| compound | symmetry | theory | first-neighbor distance r(Sr–P) [Å] | first-neighbor distance r(Sr–Ge) [Å] |
|---|---|---|---|---|
| tetragonal Sr$_{4}$GeP | #123 | DFT (r2SCAN) | 3.21 | 3.24 |